With r2SCAN-D4//ωB97X-D3(BJ), we obtain for the gas-phase dissociative electron attachment e⁻ + Ta(CH2Ph)Cl4 → Ta(CH2Ph)Cl3 + Cl⁻ (remark: not checked against measurements) a minimum energy thermochemically required for the reaction at 0 K of 0.31 eV.

With r2SCAN with a full core hole, we obtain for an O atom (neighbours Ga at 1.87 Å (which has 4 O), Ga at 1.91 Å (5 O), Zn at 2.15 Å (4 O), Zn at 2.24 Å (3 O); 3.17 Å from the defect) at an O vacancy (charge 0; the missing O was bonded to 1 Ga and 3 Zn; nearest metals Ga at 1.6 Å, Zn at 1.8 Å, Zn at 1.8 Å, Zn at 3.1 Å and Ga at 3.4 Å) in a-InGaZnO4 obtained at a quenching rate of 3 K ps⁻¹ (remark: such values missed their lab check; a learned potential made the glass) an O K-edge NEXAFS onset shift referenced to the same atom without the defect of 0.02 eV and an O K-edge absorption centroid shift relative to the same atom without the defect of -0.01 eV.

With DLPNO-CCSD(T)/CBS//B3LYP-D4 plus ωB97M-V/SMD solvation, we obtain for the wet-etch reaction in which aqueous HF2⁻ breaks the Si-Si bond of silicon modeled as a Si(OH)3-SiH3 cluster (2 extra explicit H2O, [etchant] = 1 M, associative pathway) (remark: this method missed its lab check; the change with temperature is unreliable) a log10(k_Eyring/s⁻¹) per bond at 80 °C with 1 mol/L etchant of 3.8.

With ωB97M-V/C-PCM//B3LYP-D4 with no outer waters, we obtain for the aqueous half-reaction [MoO2F4]²⁻ + H⁺ + e⁻ ⇌ [MoOF4(OH)]²⁻ (remark: the same calculation in ωB97M-V/SMD missed its lab check) an E⁰ vs. standard hydrogen electrode of 0.34 V.

With r2SCAN+rVV10, we obtain for Sr3Ti2O7:Al,Nb (RP structure, 1 Al_Ti and 1 Nb_Ti per 2 f.u.) (lowest arrangement found, stress-free, space group Amm2) (remark: not checked against measurements) a proportion of the valence band edge derived from oxygen states of 0.97 and a titanium character of the conduction-band-edge states of 0.95.

Calculations on a (110) superlattice of perovskite SrTiO3 and BaTiO3 (1 and 3 cation planes in turn, stress-free, space group Pm, pseudocubic axes a ≤ b, single domain at 0 K and fixed strain) with DFT (LDA) (remark: the same calculation in r2SCAN+rVV10 missed its lab check; the cell is polar, so this may be a frozen ferroelectric's response; omits the quantum motion that keeps real SrTiO3 non-polar) yield a ⟨εs⟩ of 149, a static k value (out of plane) of 141, a static dielectric constant along a of 118, a b-axis static dielectric constant of 118 and a c-axis static dielectric constant of 210.

Calculations on a C atom (in CHO2; bonded to H and 2 O) of reacted HCOOH (split into CHO2 (on Zr) and H (on O)) on (-111)-oriented monoclinic ZrO2 after surface hydroxylation (4.5 × 10¹⁴ OH/cm² in bridging sites) (adsorbed at a surface density of 0.75 × 10¹⁴ per cm²) with HSE06 ΔSCF on r2SCAN+rVV10 geometries (remark: its lab check passed, but had no case like this; other products may be lower; less sure, as electrons probably drifted into a level that the hole pulls down) yield a C 1s core-level binding energy (CLBE, from the surface's pre-adsorption vacuum level, aligned to one measured peak) of 293.93 eV.

With HSE06 at r2SCAN's lattice, we obtain for Sn on Si's site next to interstitial H in α-quartz SiO2 [P3221] (charge -1, C1 symmetry, local vibrational mode: the highest of 2, mainly a stretch of O-H) (remark: rough, as the stretch pulls hard on its neighbours) a harmonic wavenumber for a supercell of 72 lattice sites with single-k-point sampling of 3197 cm-1.